Simulation summary

Q: What does r2SCAN give for orthorhombic strontium hafnium oxide (Sr4Hf4O11) [No. 38]?
A: The R(589 nm) is 12.60 %, the refractive index at a wavelength of 589 nm is 2.055, the extinction coefficient k at 589 nm is 0.268, the refractive index at a wavelength of 193 nm is 2.420 and the extinction coefficient k at 193 nm is 0.802.

Task: estimate the r2SCAN result for tetragonal UCu2Sn2 intermetallic [No. 129].
Answer: N(E) within ~0.2 eV of EF 0.869 states/eV per atom, spin polarization ratio near the Fermi energy 60.05 % and largest local magnetic moment (spin contribution) 2.514 μB

Q: What does r2SCAN give for tetragonal scandium platinum arsenide (ScPt5As) [No. 123]?
A: The bulk modulus is 207 GPa.

Task: estimate the BLYP result for hexagonal S2Si [No. 182].
Answer: me* 0.36 m_0

Q: What does PBEsol give for tetragonal zirconium titanium germanide (Zr2TiGe2) [No. 127] (on the lattice of Zr2TiSi2)?
A: The N(E) within ~0.2 eV of EF is 0.985 states/eV per atom.

Q: What does rev-vdW-DF2 give for tetragonal VFeNi2 intermetallic [No. 123] (remark: doubtful)?
A: The magnetic moment is 0.2 μB per atom.

Task: estimate the PBEsol result for tetragonal lithium platinum oxide (Li4PtO4) [No. 87].
Answer: ΔEf -1.5 eV/atom

Task: estimate the r2SCAN result for trigonal IrAgCoCu intermetallic [No. 156].
Answer: ΔEf 0.2 eV/atom

Q: What does SevenNet-l3i5 (machine-learned potential) give for rhombohedral scandium titanium iron oxide (ScTi2FeO6) [No. 146]?
A: The G_VRH is 36.30 GPa, the isotropic Young's modulus in the Voigt–Reuss–Hill (VRH) scheme is 101.7 GPa, the C11 is 259.4 GPa, the C12 is 152.6 GPa, the C13 is 127.8 GPa and the C33 is 208.6 GPa.

Q: What does SOGGA give for tetragonal Sr4In5La intermetallic [No. 123]?
A: The ΔEf is -0.4 eV/atom.

Q: What does PBEsol give for orthorhombic barium gold hafnium selenide (BaAu2HfSe4) [No. 23] (remark: doubtful)?
A: The average electronic part of the relative permittivity is 8.641 and the direction-averaged n(0) is 2.939.

Task: estimate the HSE06 result for trigonal AsB6NP4 [No. 156] (at 10 GPa).
Answer: ΔV/V0 -4.872 %

Task: estimate the rVV10 result for C4H4Cl2 [P-1].
Answer: ΔEf -0.1 eV/atom

Task: estimate the PBEsol result for orthorhombic CrCu3 intermetallic [No. 59] (+2% biaxial strain in the (001) plane, other dimensions held).
Answer: magnetic moment 0.0 μB per atom

Task: estimate the HSE06 result for orthorhombic AgScInAl intermetallic [No. 47] (+1.5% uniaxial strain along [010]).
Answer: N(E) within ~0.2 eV of EF 0.408 states/eV per atom and average electron speed at the Fermi level 8.216 10⁵ m/s

Q: What does LDA give for tetragonal AgPtAu6 intermetallic [No. 139]?
A: The calculated electronic band gap is 0.0 eV.

Q: What does PET-OMAD-S (machine-learned potential) give for monoclinic silver gallium bismuth selenide (Ag3Ga2BiSe6) [No. 12]?
A: The min. optical phonon freq. at Γ (imag. as negative) is 21.30 1/cm.

Q: What does MACE-MPA-0 (machine-learned potential) give for tetragonal Eu2Zn7Al intermetallic [No. 115] (+2% uniaxial strain along [110], other dimensions held)?
A: The strain energy Es is 1.884 meV atom⁻¹ and the uniaxial stress (tension positive) is 1.476 GPa.

Task: estimate the TASK result for hexagonal AsAuO2Zr4 [No. 187].
Answer: calculated electronic band gap 0.0 eV

Task: estimate the r2SCAN+SOC result for rhombohedral COTe [No. 160] (+2% uniaxial strain along [11-20]).
Answer: calculated lowest direct band-gap energy E_dir 3.222 eV

Task: estimate the OFR2 result for trigonal C4Mo2SiTi [No. 156].
Answer: ΔEf 0.1 eV/atom

Task: estimate the PBEsol result for trigonal In2SSiTe2 [No. 156] (remark: doubtful: it relaxed to a cell whose proportions differ from the given one's by over 8%).
Answer: ΔEf -0.2 eV/atom

Q: What does HSE06 give for Li2ThBi2 [P-3m1] (at 1 GPa)?
A: The unit cell dimension a is 4.597 Å, the unit-cell parameter c is 7.516 Å, the ρ is 8.013 g/cc, the average nearest-neighbor distance is 2.906 Å, the smallest first-neighbour distance of lithium is 2.825 Å and the longest Li bond length in the first coordination shell is 3.269 Å.

Q: What does rVV10 give for C2P2O6S2 [C2/c] (at 6 GPa)?
A: The cell volume per atom is 13 Å^3/atom.